Simulation summary

crystal; symmetry; theory; magnetic moment per atom [μ_B/atom]
Y3ZnSi3; Imm2, #44; DFT-r2SCAN; 0.07